DFT results

Compound; Case; Method; Remark; Quadrupole coupling C_Q of ⁷¹Ga [MHz]; Field-gradient asymmetry η
amorphous gallium zinc oxide with an atomic Ga:Zn ratio of 1:2; "Ga atom (neighbours O at 1.82, 1.84 and 1.86 Å; H at 1.68 Å; nearest metal Zn at 2.77 Å; 1.68 Å from the defect) at an O vacancy with one H 4.0 Å away (charge -1; as H on metal; the missing O was bonded to 1 Ga and 2 Zn; the metals nearest to the vacant site are Zn at 1.4 Å, Zn at 1.7 Å, Ga at 2.1 Å, Ga at 3.1 Å and Zn at 3.2 Å)"; LAK on r²SCAN geometries; "such values missed their lab check; a learned potential made the glass; metals trap two of the electrons, and in HSE06 such forms are almost never as stable as charge +1"; -11.6; 0.70